- Sc<sub>2</sub>Ni<sub>5</sub>RhB<sub>4</sub> (Cmmm, orthorhombic): hybrid DFT (HSE06) DOS near E<sub>F</sub> (about ±0.4 eV) 0.342 states/eV per atom, polycrystalline shear modulus in the Voigt-Reuss-Hill approximation 120.2 GPa, modulus of elasticity (Hill average) 305.1 GPa, frequency of the highest optical mode at Γ in the computed cell 715.0 cm^-1, Poisson's ratio from the Hill-averaged bulk and shear moduli 0.269, speed of sound (longitudinal, polycrystalline) 7.441 km s⁻¹
- Au<sub>2</sub>Ag<sub>8</sub>InSn (Cm, monoclinic): optB88-vdW DOS near E<sub>F</sub> (about ±0.4 eV) 0.285 states/eV per atom, mixing energy relative to AuAg<sub>4</sub>Sn and AuAg<sub>4</sub>In in the Amm2 structure -0.041 meV atom⁻¹